Simulation summary

PET-MAD-S 1.6 (machine-learned potential) run on MoW3 (C2/m), Nb_Mo center, 1/8 substitution finished: substitutional energy = -0.21 eV
DD-r2SCANH run on K2HTiF7 (P21/m) finished: calculated widest DOS gap near the Fermi level E_F = 11.47 eV, calculated E_LUMO − E_HOMO = 11.47 eV